Q: What does LDA give for Ag2B2SSe3 (space group P1) (ordered P1 structure with 50% unlike-atom pairs) (remark: doubtful: it includes the strain energy of another functional's geometry)?
A: The energy relative to the C2 order with 50% unlike pairs is 1.324 meV/atom.